Task: estimate the PBEsol ΔSCF on r2SCAN+rVV10 geometries result for a surface Mo atom (bonded to O and 10 Mo, and to Cl of the adsorbate; 1.0 Å below the adsorbate-free surface's top heavy atom; one of 2 alike) beside intact adsorbed HfCp2Cl2 on half-monolayer (2×1) phase of O in triply coordinated sites on Mo(110) (adsorbed at an areal density of 0.89/nm²) (remark: its lab check passed, but had no case like this).
Answer: core-level Mo 3d5/2 binding energy (from the Fermi level, calibrated to one measured line) 228.05 eV and core-level Mo 3d5/2 binding-energy shift (relative to the substrate's own line) 0.16 eV